DFT results

| Compound | Symmetry | System | Functional | Remark | Result |
|---|---|---|---|---|---|
| SiClN(CH<sub>3</sub>)<sub>2</sub>* dissociation to N(CH<sub>3</sub>)<sub>2</sub>* + SiCl* on CoSi<sub>2</sub>(111)-Si | - | - | optB88-vdW//rev-vdW-DF2 | the same calculation in rev-vdW-DF2 missed its lab check | activation barrier relative to the adsorbed reactant 0.59 eV |
| Mo(PhEt)2 adsorbed on Mo(110) precovered with 4.6 CN per nm² | - | 1.75 nm² cell, PhEt: ethylbenzene | rev-vdW-DF2 | - | minimum bond length from adsorbed-species carbon to surface molybdenum 2.35 Å; length of the longest C-C bond within the adsorbed species 1.53 Å; maximum Mo–C bond distance in the adsorbate 2.32 Å |
| methylated a-SiO<sub>2</sub> slab modeling SiOCH, bearing 2.8 Si-CH<sub>3</sub> groups and 1.4 OH groups per nm² | - | reaction O-H* + Ru(tmm)(CO)3 → O-Ru(CO)3(tmm·H)* (Ru(tmm)(CO)3 = tricarbonyl(trimethylenemethane)ruthenium) at a full inhibitor layer of butylphosphonic acid (bound by BuPO3H2 + OH* → PC4H10O3* + H2O; 0.7 per nm²), 1.45 nm² surface unit cell | optB88-vdW//r²SCAN+rVV10 | not checked against measurements; one patch of a glass that a learned potential made; the slab may have a lower form | ΔE‡ relative to the separated reactants 0.65 eV; ΔE‡ (from the adsorbed state) 1.42 eV; transition-state destabilization by the inhibitor (positive if raised), inhibited minus uninhibited surface at their respective best sites 0.42 eV; ΔE<sub>rxn</sub> (separated reactants → adsorbed products) -0.38 eV |
| Zn(C<sub>2</sub>H<sub>5</sub>)<sub>2</sub> on Cl/Rh(111) at an Cl precoverage of 6.0 atoms/nm² | - | 1.01 nm² surface supercell | rev-vdW-DF2 | this method missed its lab check on clean surfaces | adsorption energy E<sub>ads</sub> (negative = bound) -0.75 eV |
| reaction Ru(EtCp)2* → Ru(EtCp)* + (EtCp)* on Ru(0001) precovered with 5.0 H per nm² | - | 1.59 nm² surface supercell | harmonic transition-state theory on rev-vdW-DF2 | this method missed its lab check on clean surfaces' barriers; the search may have missed a lower arrangement of the layer; a lower path, on which other bonds change too, may exist; the path may rise further; only an estimate, as no saddle converged; may be too fast, as any rise to the separated fragments isn't counted | log10 of the forward rate constant in s⁻¹ at 200 °C -4.5; log10 of the forward rate constant in s⁻¹ at 300 °C -1.4; log10 of the forward rate constant in s⁻¹ at 400 °C 0.9; common logarithm of the reaction probability per surface collision from the gas phase at 300 °C, layer blocking not included -6.5 |
| interface between two C40 TaSi<sub>2</sub>(0001) slabs with 6.7 interfacial F atoms per nm² | - | stacking from bottom to top, close-packed rows parallel | LAK + Landauer transport | the same calculation in r2SCAN missed its lab check on sharp joins of pure metals; an idealized interface | resistance–area product (RA) 5.61 fΩ m²; mean probability of electron backscattering at the interface 65.6 %; Landauer–Büttiker conductance per unit area 0.1169 ×10¹⁵ S/m² |
| ZnInGaO<sub>4</sub> | #160 | In vacancy, ordered host, defect in charge state -3 | HSE06 | its small supercell probably lowers the symmetry; a lower structure may have been missed; this charge state may not be the stable one | distance from the vacancy to the nearest O atom 2.42 Å; radial distance r from the vacancy to the 2nd to 3rd nearest of its neighbouring O atoms 2.44 Å; separation between the vacancy and its 4th closest O atom 2.46 Å; radial distance r of the 5th to 6th nearest O atoms from the vacancy centre 2.48 Å |
| Zr–Tl pair (neutral atoms, isolated) | - | most stable electronic state found within the spin-unrestricted approach | scalar-relativistic r²SCAN | - | twice the total spin projection (2S_z) at 0.35 Å 1; twice the total spin projection (2S_z) at 0.4 Å 3; twice the total spin projection (2S_z) at 0.45 Å 7; twice the total spin projection (2S_z) at 0.5 Å 3; twice the total spin projection (2S_z) at 0.6 Å 3; twice the total spin projection (2S_z) at 0.7 Å 3 |
| breakup of the free negative ion IrCl(CO)<sub>3</sub>⁻ into Ir(CO)<sub>3</sub>⁻ and Cl fragments | - | - | ωB97M-V//ωB97X-D3(BJ) | not checked against measurements | 0 K dissociation energy 3.11 eV |
| H–Si pair (neutral atoms, isolated) | - | lowest electronic state obtained, classical binary collision, repulsive part of the potential only, energy in the centre-of-mass frame | scalar-relativistic ωB97M-V | not checked against measurements | σ<sub>MT</sub>(E = 100 eV) 0.697 Å²; σ<sub>MT</sub>(E = 300 eV) 0.247 Å²; σ<sub>MT</sub>(E = 1000 eV) 0.0683 Å² |
| amorphous In-Ga-Zn oxide (In:Ga:Zn = 4:1:1) | - | O atom (bonded to 2 In and 1 Ga; 4.00 Å from the defect) at an O vacancy holding one H (charge +1; as H on metal; the missing O was bonded to 4 In; nearest metals In at 2.0 Å, In at 2.1 Å, In at 2.2 Å, In at 2.8 Å and In at 3.7 Å) | r²SCAN | such values missed their lab check; a learned potential made the glass | ¹⁷O quadrupole coupling constant (C_Q) 5.30 MHz; EFG asymmetry parameter η 0.11 |
| beta-Si<sub>3</sub>N<sub>4</sub> | - | iron atom occupying a silicon lattice site, μ<sub>tot</sub>(q = 0) = 4 μB, μ<sub>tot</sub>(q = -1) = 5 μB | HSE06 | the spin is unsure; may be a broken-symmetry spin state | ε(0/-) − E<sub>v</sub> 0.74 eV; E<sub>c</sub> − ε(0/-) 5.03 eV |
| (-131) twin boundary of monoclinic HfO<sub>2</sub> | - | - | HSE06 | not checked against measurements | grain boundary energy per unit area 1.338 J/m2 |
| S substituting for Sc at the metastable form of the coincidence interface of Al3Sc(111) with N-terminated wurtzite AlN(000-1) | - | areal solute density 1/1.16 nm⁻², commensurate 4:13 surface cells, θ = 13.9°, ε(AlN) = 3.2%, 3.2% | r²SCAN | this method missed its lab check; an idealized interface, with no sites tried inside the AlN; the clean interface may be only metastable; the conductor would break within itself first; the fracture surfaces are metastable | Rice-Wang change in cleavage work per impurity atom (negative when embrittling), impurity left on the Al<sub>3</sub>Sc side of the cleaved interface -0.76 eV; solute effect on work of separation, ΔW<sub>sep</sub> per unit area, solute on the Al<sub>3</sub>Sc cleavage surface -0.11 J/m2 |
| CH3CH2I adsorbed on Ni(111) | - | - | detailed balance with unit sticking on rev-vdW-DF2 | this method missed its lab check on binding energies | log10(k<sub>des</sub>/s⁻¹) at 200 °C 4.9; log10(k<sub>des</sub>/s⁻¹) at 300 °C 6.8; log10(k<sub>des</sub>/s⁻¹) at 400 °C 8.1 |
| rutile TiO<sub>2</sub> supercell (8 formula units) containing 1 oxygen vacancy and 2 Ga substituting for Ti | - | lowest-energy configuration found, (001) film under -2% biaxial strain, space group Cm, ideal rutile axes with a ≤ b, single domain at 0 K and constant strain | r²SCAN+rVV10 with PBEsol's Born charges and ε∞ | this method missed its lab check; functionals disagree on whether it's polar; undoped rutile TiO2 comes out much too soft | orientationally averaged static dielectric constant 108; out-of-plane static dielectric constant 54.5; ε<sub>a</sub>(0) 135; b-axis static dielectric constant 135; static relative permittivity along the c axis 54.5 |
| w-AlN | - | chlorine atom occupying a nitrogen lattice site, neutral charge state, relaxed off-site Cl, defect density 1e20 cm^-3, orientation-averaged | r²SCAN + T-matrix and Boltzmann transport | this method missed its lab check; the change in the bonds probably reaches beyond the atoms calculated | κ<sub>lat</sub> at room temperature with boundary scattering (L = 20 nm) 24.6 W/(m·K); κ<sub>lat</sub> at room temperature with boundary scattering (L = 100 nm) 44.3 W/(m·K); κ<sub>lat</sub> at room temperature with boundary scattering (L = 1000 nm) 62.6 W/(m·K) |
| loss of one H atom from adsorbed CH<sub>3</sub>CH(CH<sub>3</sub>)NC(CH<sub>3</sub>)NC(CH<sub>2</sub>)CH<sub>3</sub> to the Cu(111) surface, leaving CH<sub>3</sub>CH(CH<sub>3</sub>)NC(CH<sub>3</sub>)NC(CH<sub>2</sub>)CH<sub>2</sub>* and H* | - | - | r²SCAN+rVV10//rev-vdW-DF2 | the same calculation in rev-vdW-DF2 missed its lab check | activation barrier relative to the adsorbed reactant 1.03 eV |
| gaseous AlCl2(NMe2) | - | name: dichloro(dimethylamido)aluminium | ωB97X-D3(BJ) | - | Al Hirshfeld charge 0.56 e; net charge on each Cl atom from Hirshfeld population analysis -0.20 e; net Hirshfeld charge on the dimethylamide ligand -0.17 e |
| zinc-blende SiC | - | carbon vacancy adjacent to an oxygen atom occupying a carbon lattice site, lowest formation energy configuration for each q | DD-r²SCAN | not checked against measurements | ε(+/0) − E<sub>v</sub> 1.96 eV; pressure derivative of the (+1/0) level position above the valence-band maximum 6 meV/GPa; pressure coefficient of the energy separation from the (+1/0) level up to the CBM -8 meV/GPa |
| O vacancy with added 2 F near the interface of HfO2 on Si(001) | - | 0.3 Å into the amorphous HfO2 from interface 1, the upper (001) face of Si against HfO2 | r²SCAN | one site in one model; the defect moves or rebonds away from this site; a nearby site is lower; not checked against measurements | binding energy (positive if bound) relative to 2 separate atoms of interstitial F 6.0 Å into the amorphous HfO2 (Fermi level at the VBM of Si) 2.36 eV; binding energy (positive if bound) relative to 2 separate atoms of interstitial F 6.0 Å into the amorphous HfO2 (Fermi level at mid-gap of Si) 1.61 eV; binding energy (positive if bound) relative to 2 separate atoms of interstitial F 6.0 Å into the amorphous HfO2 (Fermi level at the CBM of Si) 0.85 eV |
| RhCl3 adsorbed on Si-terminated MnP-type RhSi(011) (axes b < a < c) precovered with 3.8 N(CH3)2 per nm² | - | 1.58 nm² surface supercell | r²SCAN+rVV10//rev-vdW-DF2 | the same calculation in rev-vdW-DF2 missed its lab check on clean surfaces; the layer rearranges into a higher form than its reference, and a lower one may exist; an adsorbed state may be short-lived; it may split as it lands | adsorption energy E<sub>ads</sub> (negative = bound) -4.61 eV; coverage-induced change in adsorption energy from the clean surface (positive if weaker) 0.36 eV |
| TiAl | P4/mmm | free-standing 0.42 nm thick (110) film, indices of the four-atom cell, 3 atomic layers, both faces Al-terminated | PBEsol on rescaled r²SCAN geometries | - | electronic density of states at the Fermi energy, N(E<sub>F</sub>) 0.616 states/(eV atom) |
| bare tungsten(110) | - | reaction Hf(NMe2)4 → Hf(NMe2)3* + NMe2* (Hf(NMe2)4 = tetrakis(dimethylamido)hafnium) at a full inhibitor layer of acetic acid (bound by AcOH → C2H3O2* + ½ H2; 7.4 per nm²), less one molecule per cell,, A = 1.48 nm², P = 10 Pa | transition-state theory on rev-vdW-DF2//r²SCAN+rVV10 | not checked against measurements; from a constrained structure, not a true saddle; the final products' energy is unknown; the inhibitors move aside, over an unknown barrier; with estimated vibrations | log10(r<sub>net</sub> / s⁻¹) per site at 150 °C, competing reactions neglected -51.0; log10(r<sub>net</sub> / s⁻¹) per site at 250 °C, competing reactions neglected -42.6; log10(r<sub>net</sub> / s⁻¹) per site at 350 °C, competing reactions neglected -36.9 |